1. Al4Mg4MnRu3 (Immm): MACE-MPA-0 (machine-learned potential) average volume per atom 19 Å3/atom
2. ZnInGa (P4/nmm): GGA-PBEsol (remark: doubtful: the k-mesh, or the interpolation on it, may be too coarse) a-axis length 3.949 Å, lattice parameter c 7.387 Å
3. CuHgSe2 (P3m1): HSE theoretical Eg 0.0 eV
4. ordered Sr2SeBr0.5Cl1.5 (Cm): r²SCAN+SOC theoretical min. direct gap 3.851 eV
5. Zr6In2N (Fm-3m): r²SCAN-L ΔHf -0.6 eV per atom
6. ordered Sn0.2Ge0.4Si0.4 (Cm): GGA-PBEsol average volume per atom 24 Å3/atom
7. ordered ZnSn0.5Si0.5Sb0.5P1.5 (P1): rev-vdW-DF2 theoretical Eg 0.7 eV
8. Cl6CuLiSr (P312): r²SCAN+D4 electron band mass 2.58 m0